DFT results

Within ωB97M-V//r2SCAN+rVV10, the reaction O-Hf(C5H5)(NMe2)2* + iPrOH → O-Hf(C5H5)(NMe2)(OiPr)* + HNMe2 (co-reactant's ligand exchange; following O-H* + HfCp(NMe2)3 → O-Hf(C5H5)(NMe2)2* + HNMe2; the grafted Hf is bonded to one O of the surface) on α-cristobalite SiO2(101) surface with a single-silanol density of 4.9 nm⁻² (1.63 nm² cell) (remark: r2SCAN+rVV10 missed its lab check on barriers; a higher saddle may lie on the way; a lower path may exist) is found to have an energy barrier measured from the adsorbed state of 0.85 eV and an ETS relative to separated reactants of -0.07 eV.